DFT results

Q: What does r2SCAN meta-GGA give for TiTaWAl [F$\bar{4}$3m] (remark: doubtful: the average over energy may be far from the value at the Fermi level itself, and can even change the other way)?
A: The density of states within about 0.2 eV of the Fermi energy is 0.313 states/eV per atom.

Q: What does r2SCAN+SOC give for WMoRu$_{3}$Ag$_{3}$ [Amm2]?
A: The density of states within about 0.2 eV of the Fermi energy is 0.575 states/eV per atom.

Q: What does DFT (PBEsol) give for In$_{5}$Sn [Cmmm]?
A: The density of states within about 0.2 eV of the Fermi energy is 0.465 states/eV per atom, the direction-averaged ω$_{p}$ is 9.347 eV and the bulk resistivity × MFP, directional mean is 7.961 10⁻¹⁶ Ω m².

Task: estimate the MVS result for Sn2GePb5 [Pm] (+4.5% biaxial strain in the (001) plane).
Answer: density of states within about 0.2 eV of the Fermi energy 0.143 states/eV per atom

Task: estimate the r2SCAN meta-GGA result for ZrTaWMo [Pm].
Answer: density of states within about 0.2 eV of the Fermi energy 0.963 states/eV per atom, mean Fermi velocity ⟨v$_{F}$⟩ 4.410 10⁵ m/s, direction-averaged ω$_{p}$ 6.199 eV and bulk resistivity × MFP, directional mean 7.255 10⁻¹⁶ Ω m²

Q: What does HSE06 hybrid DFT give for YAlC [Cmcm]?
A: The density of states within about 0.2 eV of the Fermi energy is 0.101 states/eV per atom, the polycrystalline shear modulus in the Voigt-Reuss-Hill approximation is 77.85 GPa, the E$_{Hill}$ is 188.5 GPa, the ν$_{VRH}$ is 0.210, the longitudinal sound velocity v$_{l}$ (polycrystalline) is 6.984 km/s and the transverse wave speed c$_{T}$ in a polycrystalline solid is 4.230 km/s.

Q: What does SCAN+rVV10 give for Ca$_{2}$Pd$_{3}$Si [R$\bar{3}$m]?
A: The density of states within about 0.2 eV of the Fermi energy is 0.307 states/eV per atom.

Task: estimate the HSE06 hybrid DFT result for Mo2AlRh [Cmmm] (on the lattice of Mo2IrRh).
Answer: density of states within about 0.2 eV of the Fermi energy 0.576 states/eV per atom and mean Fermi velocity ⟨v$_{F}$⟩ 4.473 10⁵ m/s

Task: estimate the HSE06 hybrid DFT result for BaSrAg$_{4}$Ge$_{2}$Si$_{2}$ [Amm2].
Answer: density of states within about 0.2 eV of the Fermi energy 0.278 states/eV per atom

Task: estimate the AM05 result for TaNi2 [P6/mmm].
Answer: density of states within about 0.2 eV of the Fermi energy 1.287 states/eV per atom and mean Fermi velocity ⟨v$_{F}$⟩ 3.310 10⁵ m/s

Task: estimate the HSE06 hybrid DFT result for Zr$_{3}$STe$_{5}$ [P3m1].
Answer: density of states within about 0.2 eV of the Fermi energy 0.139 states/eV per atom

Q: What does BEEF-vdW give for ZrOsSi [P$\bar{6}$2m] (in the unit cell of ZrOsGe)?
A: The density of states within about 0.2 eV of the Fermi energy is 0.481 states/eV per atom.

Task: estimate the HSE06 hybrid DFT result for Ti$_{4}$PAsBiSb [P2/m] (-3% biaxial strain parallel to (001)).
Answer: density of states within about 0.2 eV of the Fermi energy 0.449 states/eV per atom, E$_{strained}$ − E$_{unstrained}$ 18.75 meV/atom and half-trace of the in-plane stress tensor (compression negative) -5.306 GPa

Task: estimate the vdW-DF-cx result for Sr$_{2}$Au$_{3}$Si [Pmm2].
Answer: density of states within about 0.2 eV of the Fermi energy 0.444 states/eV per atom

Q: What does PBEsol+D3(BJ) give for BaLi2AlS4 [I222] (on the lattice of BaAg2AlS4)?
A: The density of states within about 0.2 eV of the Fermi energy is 0.976 states/eV per atom.

Q: What does vdW-DF3-opt2 give for YGa$_{2}$Si$_{2}$ [C2/m]?
A: The density of states within about 0.2 eV of the Fermi energy is 0.442 states/eV per atom.